Simulation summary

At the r2SCAN level, the full 60° dislocation in ZnSe in #216 (Burgers vector 1/2⟨110⟩, line along ⟨110⟩, glide plane (111), core structure: glide set, with a 5/7 ring and a single period, dipole array with cores 20 Å apart) (remark: this method missed its lab check; depends a little on where the elastic correction puts the line; the structures' cores lie at unlike spacings) shows a ΔE_core per unit dislocation length, referenced to the structure most stable in r2SCAN, averaged over the Se-core and Zn-core dislocations of 0.157 eV/Å. According to r2SCAN, the full screw dislocation in BAs in #216 (Burgers vector 1/2⟨110⟩, line along ⟨110⟩, core structure: glide set, reconstructed with a double period, dipole array with cores 17 Å apart) (remark: this method missed its lab check; the lowest core is split in two, so its energy depends on the cell) has a core energy relative to the lowest-energy core structure in r2SCAN of 0.081 eV/Å.